With PET-OMat-S (machine-learned potential), we obtain for trigonal Co₄Cu₃ (P3m1) a cell volume per atom of 11.3 Å³/atom.